Relaxed structures from a DFT study of these cases:
- a Si dangling bond (backed by two Si and one O) with added S near the interface of HfO2/SiO2 on Si(001)
- a Si dangling bond (backed by two Si and one O) near the interface of HfO2/SiO2 on Si(001)

They can include metastable forms and reference structures, such as a clean host or a free molecule. Learned potentials proposed many of the starting structures, and made any amorphous part.

A periodic cell (H3Hf33O130SSi122, net moment 1 μB), relaxed in HSE06:
289
Lattice="10.8885 0 0 0 10.8885 0 1.0762 -0.3654 37.9438" pbc="T T T"
O 2.862 2.695 0.154
O 8.321 8.09 0.21
Si 4.034 3.824 0.286
Si 9.464 9.243 0.259
Si 1.598 1.702 0.416
Si 2.006 7.029 0.364
Si 4.106 9.366 0.419
Si 7.201 6.952 0.493
Si 7.51 1.775 0.569
Si 9.177 3.548 0.614
Si 0.243 8.122 1.531
Si 2.827 0.024 1.614
Si 8.485 -0.008 1.703
Si 5.674 2.755 1.65
Si 3.026 5.436 1.704
Si 5.633 8.17 1.739
Si 0.103 2.733 1.847
Si 8.304 5.36 1.792
Si 4.274 1.352 2.966
Si 9.787 6.768 2.98
Si 1.526 9.499 2.99
Si 7.038 9.547 3.034
Si 1.563 4.13 3.053
Si 4.341 6.772 3.115
Si 9.784 1.263 3.182
Si 6.925 4.077 3.151
Si 8.405 8.138 4.349
Si 5.634 0.001 4.364
Si 2.929 2.711 4.358
Si 8.349 2.676 4.421
Si 0.214 5.459 4.416
Si 2.907 8.152 4.37
Si 5.641 5.437 4.522
Si 0.254 10.804 4.481
Si 9.736 4.064 5.746
Si 4.283 9.515 5.727
Si 1.608 1.341 5.764
Si 6.983 1.334 5.766
Si 4.249 4.047 5.787
Si 1.566 6.801 5.767
Si 7.058 6.81 5.781
Si 9.732 9.464 5.779
Si 2.96 -0.013 7.127
Si 8.359 -0.037 7.096
Si 0.214 2.699 7.098
Si 5.637 2.699 7.12
Si 2.902 5.423 7.124
Si 8.395 5.42 7.13
Si 0.204 8.12 7.138
Si 5.65 8.164 7.098
Si 9.726 1.334 8.44
Si 4.314 1.345 8.503
Si 1.56 4.053 8.485
Si 7.004 4.059 8.465
Si 4.288 6.782 8.451
Si 9.737 6.774 8.511
Si 1.585 9.487 8.452
Si 6.999 9.518 8.471
Si 11.084 -0.054 9.765
Si 2.951 2.713 9.842
Si 8.349 2.674 9.809
Si 5.647 5.431 9.81
Si 2.955 8.147 9.827
Si 8.332 8.143 9.827
Si 5.682 -0.005 9.859
Si 11.097 5.404 9.851
Si 1.595 1.259 11.094
Si 9.686 9.533 11.149
Si 9.69 4.038 11.154
Si 4.326 4.089 11.214
Si 1.582 6.786 11.176
Si 6.96 6.797 11.197
Si 4.352 9.491 11.192
Si 7.029 1.341 11.256
Si 11.077 2.588 12.365
Si 11.031 8.148 12.445
Si 2.966 -0.059 12.498
Si 8.309 5.414 12.505
Si 8.384 -0.039 12.628
Si 5.682 2.73 12.609
Si 2.99 5.495 12.558
Si 5.682 8.181 12.642
Si 1.569 3.962 13.604
Si 9.686 6.798 13.814
Si 1.523 9.459 13.772
Si 4.307 1.311 13.898
Si 9.8 1.332 13.906
Si 7.02 4.11 14.004
Si 4.255 6.904 14.043
Si 7.109 9.475 14.094
Si 10.981 5.197 14.842
Si 2.635 2.481 15.04
Si 0.526 0.153 15.164
Si 8.783 3.018 15.16
Si 5.506 10.716 15.217
Si 5.865 5.76 15.29
Si 2.488 7.957 15.287
Si 8.278 7.82 15.429
O 1.6 1.322 15.524
O 9.921 4.152 15.594
O 7.07 6.772 15.719
S 1.466 6.253 16.128
O 3.029 3.281 16.39
O 8.249 2.261 16.503
H 5.833 0.289 16.592
O 11.165 10.31 16.612
O 5.147 5.406 16.704
O 2.511 8.821 16.711
O 8.947 8.075 16.912
Si 1.265 9.441 17.584
Si 2.585 3.395 17.939
O 6.483 3.549 17.88
Si 7.883 2.747 18.001
O 10.052 5.943 18.027
O 1.059 3.972 18.087
Si 5.324 4.651 18.108
Si 9.801 7.533 18.196
O 11.2 8.334 18.28
O 9.224 3.519 18.511
O 2.685 1.93 18.587
O 3.828 4.228 18.592
Si 10.513 4.521 18.666
O 1.953 10.312 18.748
O 7.48 1.519 18.945
O 5.947 5.567 19.288
Si 2.069 0.816 19.558
O 8.994 7.777 19.616
O 0.571 1.338 19.922
O 6.67 10.107 19.971
Si 7.537 0.578 20.245
O 10.733 4.751 20.237
O 9.132 0.296 20.444
Si 6.372 5.208 20.811
O 2.939 0.638 20.897
Si 10.386 1.071 21.07
O 7.812 4.559 21.103
Si 9.186 8.014 21.212
Hf 5.992 8.828 21.29
O 5.263 4.189 21.445
O 6.361 6.686 21.498
O 7.069 1.239 21.633
O 10.347 8.97 21.609
O 3.242 5.795 21.676
Hf 9.707 4.495 21.836
O 10.021 2.445 21.921
O 4.149 8.265 21.894
O 7.841 8.584 22.034
O 9.305 6.603 22.062
O 2.837 3.188 22.198
Si 3.876 4.406 22.209
O 1.552 7.74 22.15
O 11.03 0.307 22.346
Si 3.01 7.224 22.377
O 5.415 10.287 22.576
Hf 3.128 1.072 22.81
Hf 0.688 9.265 23.128
O 11.27 4.843 23.16
Hf 7.569 6.663 23.321
O 2.584 9.989 23.292
Hf 6.573 0.881 23.524
O 4.89 1.975 23.584
O 1.568 1.854 23.736
O 6.463 5.041 23.831
O 3.832 4.641 23.861
O 8.846 4.895 23.948
Hf 10.424 1.573 23.964
O 8.394 2.013 24.01
O 3.34 7.244 24.049
O 5.875 7.636 24.05
Hf 4.44 9.221 24.121
Hf 1.834 3.864 24.186
Hf 10.415 6.062 24.736
O 11.452 7.857 24.661
O 10.628 10.637 24.739
O 8.716 7.464 24.785
O 6.211 10.186 24.893
Hf 7.491 3.638 25.02
Hf 5.037 5.951 24.997
O 3.702 0.37 25.065
O 10.992 3.1 25.268
O 6.567 1.704 25.536
O 1.366 5.516 25.466
Hf 4.534 2.22 25.719
O 2.707 3.035 25.897
O 5.579 4.039 25.937
Hf 2.15 7.347 26.01
O 3.703 8.807 26.023
O 6.69 6.293 26.338
O 3.747 6.057 26.512
O 8.6 9.788 26.524
O 9.774 6.019 26.611
Hf 6.818 -0.222 26.755
Hf 8.291 7.603 26.786
Hf 10.519 10.449 26.79
O 1.448 0.797 26.857
O 7.978 3.776 26.916
O 1.274 9.144 26.874
Hf 3.012 10.497 26.911
O 9.92 1.478 27.043
Hf 0.928 2.734 27.163
O 4.686 0.916 27.35
O 6.497 8.846 27.564
Hf 6.502 4.937 27.903
O 9.967 7.954 28.024
O 1.938 6.926 28.069
O 7.254 1.157 28.186
O 10.377 3.933 28.207
O 2.232 3.808 28.322
Hf 8.864 2.517 28.382
O 4.901 3.693 28.467
Hf 3.368 5.491 28.492
O 8.016 6.193 28.553
Hf 9.947 5.877 28.748
O 5.208 6.415 28.85
O 2.766 9.739 28.872
O 10.616 10.347 28.87
Hf 0.825 8.529 28.975
Hf 5.589 1.896 29.206
O 0.916 1.887 29.36
O 7.29 3.481 29.414
Hf 5.761 8.353 29.392
O 5.397 10.503 29.654
O 3.722 1.524 29.9
O 11.06 6.952 30.111
Hf 2.351 2.989 30.202
O 9.261 1.885 30.269
O 2.891 5.122 30.376
O 7.369 8.229 30.378
Hf 3.6 10.383 30.525
Hf 10.887 0.501 30.582
O 9.536 4.657 30.767
O 4.408 8.5 30.898
O 0.9 9.371 30.882
O 5.85 2.5 31.247
Hf 7.923 3.251 31.402
O 1.936 0.858 31.605
O 1.062 3.699 31.666
Si 7.71 8.418 31.942
Si 10.582 4.504 31.977
O 3.51 3.4 32.06
O 7.068 4.929 32.093
Hf 11.158 7.874 32.137
O 9.17 7.857 32.194
O 9.877 0.104 32.274
O 2.398 7.224 32.258
O 7.463 9.962 32.323
Si 4.823 2.603 32.513
Hf 2.516 5.199 32.457
O 7.817 1.717 32.636
O 11.241 5.823 32.616
O 3.204 9.848 32.7
O 6.509 7.598 32.762
Si 8.41 0.256 32.926
O 4.239 1.126 32.877
O 4.731 5.964 32.949
Si 2.732 0.48 32.994
Hf 4.055 7.965 32.961
O 9.783 3.595 33.092
Si 6.379 5.95 33.1
O 5.423 3.304 33.855
O 11.18 8.711 33.935
O 1.912 0.782 34.313
O 2.44 5.213 34.416
O 8.267 0.069 34.547
O 7.185 5.845 34.513
Si 9.989 3.434 34.749
O 3.417 7.627 34.818
O 11.511 2.879 35.101
O 3.484 2.516 35.342
O 8.798 2.499 35.268
O 9.626 4.902 35.304
O 9.259 7.451 35.253
Si 5.107 2.778 35.38
Si 2.447 6.462 35.436
Si 10.751 8.129 35.365
O 6.203 1.561 35.516
Si 1.953 1.941 35.455
Si 8.479 6.053 35.482
Si 7.814 1.238 35.562
O 11.83 6.985 35.73
O 5.431 3.774 36.629
O 10.796 9.204 36.611
O 1.868 1.238 36.91
O 2.87 5.887 36.898
O 7.852 5.989 36.977
O 8.148 0.778 37.063
H 10.731 3.603 37.226
H 5.83 9.573 37.154
O 4.098 7.87 37.893

A periodic cell (H3Hf33O130SSi122, charge -1), relaxed in HSE06:
289
Lattice="10.8885 0 0 0 10.8885 0 1.0762 -0.3654 37.9438" pbc="T T T"
O 2.862 2.703 0.145
O 8.325 8.092 0.2
Si 4.035 3.83 0.294
Si 9.465 9.248 0.267
Si 1.601 1.708 0.422
Si 2.007 7.036 0.374
Si 4.107 9.37 0.427
Si 7.203 6.958 0.499
Si 7.508 1.778 0.58
Si 9.176 3.551 0.621
Si 0.245 8.128 1.542
Si 2.829 0.031 1.619
Si 8.483 -0.005 1.713
Si 5.673 2.76 1.66
Si 3.026 5.442 1.713
Si 5.635 8.175 1.745
Si 8.305 5.366 1.796
Si 0.105 2.739 1.851
Si 4.271 1.356 2.977
Si 9.785 6.773 2.99
Si 1.53 9.509 2.998
Si 7.036 9.551 3.045
Si 1.562 4.135 3.063
Si 4.344 6.778 3.124
Si 9.786 1.269 3.189
Si 6.927 4.085 3.158
Si 5.63 0.004 4.376
Si 2.928 2.717 4.37
Si 8.352 2.684 4.43
Si 0.213 5.464 4.426
Si 8.405 8.142 4.362
Si 2.914 8.165 4.378
Si 5.644 5.444 4.532
Si 0.256 10.812 4.49
Si 1.608 1.349 5.781
Si 6.982 1.34 5.768
Si 4.25 4.056 5.795
Si 9.736 4.069 5.764
Si 1.566 6.816 5.765
Si 7.059 6.814 5.797
Si 4.287 9.519 5.753
Si 9.734 9.472 5.788
Si 2.954 -0.007 7.148
Si 8.358 -0.027 7.099
Si 0.215 2.706 7.12
Si 5.637 2.702 7.125
Si 2.904 5.445 7.119
Si 0.205 8.126 7.145
Si 5.661 8.169 7.127
Si 8.395 5.427 7.151
Si 9.716 1.335 8.454
Si 4.316 1.353 8.515
Si 1.563 4.088 8.482
Si 7 4.057 8.476
Si 4.286 6.786 8.469
Si 9.744 6.784 8.528
Si 1.573 9.49 8.473
Si 7.025 9.527 8.494
Si 11.055 -0.062 9.787
Si 8.349 2.682 9.829
Si 2.959 2.759 9.827
Si 5.639 5.421 9.824
Si 2.95 8.152 9.845
Si 5.69 -0.003 9.865
Si 11.102 5.419 9.872
Si 8.366 8.159 9.865
Si 1.565 1.321 11.026
Si 9.688 4.053 11.171
Si 1.587 6.793 11.21
Si 6.966 6.794 11.181
Si 4.354 9.499 11.196
Si 9.716 9.519 11.25
Si 7.031 1.339 11.27
Si 4.32 4.096 11.256
Si 2.954 0.045 12.39
Si 11.072 2.595 12.372
Si 8.324 5.45 12.513
Si 5.686 2.718 12.636
Si 2.963 5.488 12.602
Si 5.669 8.132 12.629
Si 11.103 8.145 12.564
Si 8.338 -0.052 12.681
Si 1.519 3.983 13.639
Si 1.66 9.563 13.75
Si 4.28 1.293 13.891
Si 9.791 1.326 13.911
Si 9.709 6.777 13.873
Si 7.034 4.123 13.993
Si 4.212 6.9 14.074
Si 7.012 9.453 14.117
Si 2.624 2.499 15.028
Si 11.009 5.215 14.975
Si 0.558 0.168 15.143
Si 8.785 3.023 15.165
Si 3.276 8.772 15.236
Si 5.104 10.382 15.185
Si 5.862 5.764 15.28
Si 8.262 7.826 15.427
O 1.576 1.367 15.565
O 9.906 4.127 15.655
O 7.062 6.77 15.738
S 1.514 6.298 16.002
O 3.077 3.267 16.384
O 8.196 2.255 16.489
H 5.41 -0.047 16.571
O 11.199 10.27 16.564
O 5.171 5.373 16.7
O 2.628 8.897 16.767
O 8.935 8.086 16.918
Si 1.299 9.419 17.549
Si 2.59 3.397 17.914
Si 7.878 2.733 17.993
O 6.47 3.525 17.953
O 10.031 5.932 18.029
O 1.057 3.932 18.094
Si 5.316 4.642 18.11
Si 9.828 7.529 18.162
O 11.236 8.311 18.252
O 9.221 3.499 18.51
O 2.697 1.927 18.575
O 3.821 4.229 18.602
Si 10.515 4.507 18.628
O 1.89 10.313 18.768
O 7.51 1.487 18.935
O 5.933 5.576 19.291
Si 2.056 0.826 19.533
O 9.037 7.785 19.611
O 0.571 1.379 19.927
O 6.684 10.097 19.976
Si 7.551 0.569 20.24
O 10.727 4.737 20.214
O 9.142 0.286 20.475
Si 6.364 5.204 20.801
O 2.927 0.648 20.884
Si 10.397 1.08 21.07
O 7.807 4.569 21.117
Si 9.199 8.01 21.201
Hf 5.996 8.814 21.275
O 5.261 4.182 21.448
O 6.345 6.676 21.506
O 7.069 1.239 21.625
O 10.334 8.979 21.647
O 3.243 5.799 21.681
Hf 9.716 4.5 21.806
O 10.019 2.445 21.936
O 4.151 8.269 21.914
O 7.84 8.561 22.022
O 9.319 6.601 22.064
O 2.826 3.196 22.198
Si 3.874 4.406 22.204
O 1.552 7.745 22.159
O 11.061 0.32 22.343
Si 3.01 7.226 22.381
O 5.435 10.273 22.57
Hf 3.114 1.078 22.784
Hf 0.693 9.275 23.133
O 11.269 4.845 23.157
Hf 7.571 6.65 23.305
O 2.596 9.997 23.294
Hf 6.571 0.88 23.509
O 4.882 1.964 23.571
O 1.572 1.861 23.747
O 6.46 5.033 23.837
O 3.834 4.636 23.861
Hf 10.426 1.582 23.955
O 8.393 2.009 24.015
O 8.845 4.896 23.956
O 3.339 7.241 24.055
O 5.878 7.628 24.056
Hf 4.448 9.217 24.111
Hf 1.833 3.87 24.182
Hf 10.414 6.068 24.724
O 11.452 7.865 24.667
O 10.629 10.645 24.738
O 8.71 7.464 24.779
O 6.212 10.187 24.89
Hf 7.494 3.638 25.018
Hf 5.038 5.95 24.997
O 3.703 0.372 25.081
O 10.989 3.104 25.27
O 6.561 1.706 25.529
O 1.363 5.521 25.464
Hf 4.529 2.22 25.706
O 2.705 3.043 25.902
O 5.58 4.039 25.947
Hf 2.151 7.35 26.008
O 3.704 8.808 26.021
O 6.688 6.3 26.344
O 3.747 6.057 26.515
O 8.603 9.792 26.52
O 9.774 6.027 26.606
Hf 6.822 -0.213 26.745
Hf 8.292 7.605 26.775
Hf 10.523 10.454 26.787
O 1.45 0.801 26.863
O 7.978 3.78 26.918
O 1.277 9.15 26.876
Hf 3.018 10.501 26.908
O 9.922 1.481 27.047
Hf 0.931 2.739 27.158
O 4.685 0.932 27.355
O 6.494 8.859 27.563
Hf 6.502 4.942 27.901
O 9.969 7.96 28.02
O 1.936 6.931 28.07
O 7.254 1.164 28.183
O 10.378 3.939 28.206
O 2.229 3.815 28.325
Hf 8.865 2.523 28.381
O 4.898 3.709 28.483
Hf 3.37 5.497 28.493
O 8.019 6.196 28.552
Hf 9.95 5.885 28.74
O 5.209 6.427 28.851
O 2.77 9.741 28.877
O 10.617 10.352 28.871
Hf 0.826 8.535 28.975
Hf 5.587 1.902 29.203
O 0.916 1.893 29.366
O 7.29 3.485 29.415
Hf 5.761 8.363 29.389
O 5.398 10.514 29.659
O 3.721 1.532 29.902
O 11.057 6.958 30.11
Hf 2.352 2.997 30.202
O 9.26 1.888 30.269
O 2.889 5.13 30.379
O 7.369 8.238 30.377
Hf 3.601 10.391 30.528
Hf 10.887 0.507 30.582
O 9.537 4.658 30.769
O 4.412 8.508 30.901
O 0.9 9.376 30.884
O 5.85 2.506 31.249
Hf 7.923 3.256 31.4
O 1.937 0.861 31.608
O 1.063 3.703 31.669
Si 7.711 8.425 31.941
Si 10.582 4.507 31.979
O 3.511 3.407 32.062
O 7.069 4.936 32.093
Hf 11.159 7.88 32.139
O 9.17 7.864 32.191
O 9.878 0.111 32.276
O 2.398 7.23 32.26
O 7.465 9.968 32.325
Si 4.824 2.61 32.516
Hf 2.516 5.204 32.459
O 7.817 1.722 32.635
O 11.242 5.828 32.615
O 3.205 9.854 32.704
O 6.512 7.605 32.761
Si 8.412 0.263 32.929
O 4.24 1.132 32.877
Si 2.732 0.486 32.996
O 4.734 5.971 32.95
Hf 4.056 7.97 32.963
O 9.785 3.601 33.096
Si 6.381 5.956 33.101
O 5.424 3.31 33.857
O 11.178 8.719 33.935
O 1.912 0.788 34.315
O 2.444 5.222 34.417
O 8.266 0.076 34.549
O 7.188 5.851 34.513
Si 9.99 3.44 34.754
O 3.419 7.634 34.818
O 11.513 2.885 35.1
O 9.26 7.458 35.249
O 3.485 2.523 35.338
O 8.798 2.505 35.267
O 9.627 4.909 35.305
Si 5.109 2.785 35.385
Si 2.449 6.469 35.442
Si 10.751 8.137 35.369
O 6.203 1.567 35.515
Si 1.955 1.946 35.46
Si 8.48 6.06 35.487
Si 7.815 1.244 35.568
O 11.83 6.99 35.723
O 5.434 3.78 36.632
O 10.799 9.209 36.614
O 1.871 1.242 36.912
O 2.869 5.897 36.901
O 7.852 5.997 36.979
O 8.149 0.785 37.066
H 10.721 3.598 37.227
H 5.83 9.575 37.158
O 4.099 7.875 37.893
